With HSE, we obtain for Be5Si2N6 (C2, No. 5) a total magnetic moment per atom of 0.00 μ_B/atom.